Formula	Space group	System	Method	Average DOS within approximately ±0.2 eV of the Fermi level [states/eV per atom]
Ti2Ni3	Cmcm, No. 63	(001)-oriented surface, 8.5 Å film	r2SCAN+rVV10	0.774